Calculated properties

vdW-DF2 gives 2H delafossite copper indium oxide a K0 of 100 GPa.
SevenNet-l3i5 (machine-learned potential) gives ZrCrN2 (space group P-6) a K0 of 230 GPa.
SevenNet-l3i5 (machine-learned potential) predicts that RbBiF4 (space group No. 166) has a K0 of 42 GPa.
SevenNet-0 (machine-learned potential) predicts that MgPbSSe (space group No. 160) has a K0 of 59 GPa.
PET-OMat-S (machine-learned potential) predicts that Sc5GaN6 (space group No. 12) has a K0 of 192 GPa.
r2SCAN+D4 gives In2GaAsSb2 (space group No. 156) a K0 of 52 GPa.
MACE-MPA-0 (machine-learned potential) gives MgZnAl4S8 (space group F-43m) a K0 of 91 GPa.
DFT-PBE predicts that RhAl3 (space group Pm-3m) has a K0 of 138 GPa.
DFT-r2SCAN predicts that TaWC2 (space group No. 123) has a K0 of 360 GPa.
DFT-PBE gives fcc platinum a K0 of 250 GPa. Experiment gives it a bulk modulus of 282.7 GPa (fcc, 300 K).
SevenNet-0 (machine-learned potential) predicts that ordered Al0.5In1.5O3 (space group No. 146) has a K0 of 160 GPa.
PET-OMat-S (machine-learned potential) gives CaMgNH (space group C2) a K0 of 69 GPa.
PET-MAD-S 1.6 (machine-learned potential) gives AgAu3Cu2Sn2 (space group Pm) a K0 of 93 GPa.
PET-MAD-S 1.6 (machine-learned potential) predicts that TaNb2W4Al (space group P4/mmm) has a K0 of 208 GPa.
PET-OMat-S (machine-learned potential) gives PbHgSSe (space group No. 123) a K0 of 50 GPa.
DFT-PBEsol predicts that Cd3SeTe2 (space group No. 156) has a K0 of 44 GPa.
MACE-MPA-0 (machine-learned potential) predicts that MoCr3Si4 (space group No. 146) has a K0 of 184 GPa.
DFT-PBEsol gives brookite (titania) a K0 of 212 GPa. Experiment gives TiO2 (tetragonal) a bulk modulus of 210.2 GPa (single crystal, 293 K, Reuss value from single-crystal elastic constants).
PET-OMat-S+D3(BJ) (machine-learned potential) gives Au3SbS3 (space group No. 161) a K0 of 48 GPa.
PET-OMat-S (machine-learned potential) predicts that PrAlO2S (space group P4/mmm) has a K0 of 140 GPa.
DFT-PBE predicts that CuGaAl (space group F-43m) has a K0 of 86 GPa.
PET-OMat-S (machine-learned potential) gives RbVNiO6 (space group No. 74) a K0 of 74 GPa.
MACE-MPA-0+D3(BJ) (machine-learned potential) predicts that ordered Cd0.8Zn0.2Se0.8Te0.2 (space group No. 160) has a K0 of 45 GPa.
PET-MAD-S 1.6 (machine-learned potential) gives Li2AgPd (space group No. 225) a K0 of 63 GPa.
DFT-PBEsol gives KInSn (space group F-43m) a K0 of 26 GPa.
DFT-PBE gives WC (space group Fm-3m) a K0 of 367 GPa. In the lab, WC (WC type, P-6m2) shows a bulk modulus of 384 GPa.
DFT-PBE predicts that In2GaAlSb4 (space group P-4m2) has a K0 of 41 GPa.
DFT-PBEsol gives AsNbO4 (space group No. 2) a K0 of 43 GPa.
DFT-PBE predicts that Si5GeN8 (space group Pm) has a K0 of 223 GPa.
MACE-MPA-0 (machine-learned potential) gives PdNi3Si8 (space group No. 123) a K0 of 152 GPa.
MACE-MPA-0 (machine-learned potential) gives La2FeAlO6 (space group No. 12) a K0 of 162 GPa.
DFT-PBEsol predicts that ordered Al0.5Ga0.5BN2 (space group No. 111) has a K0 of 267 GPa.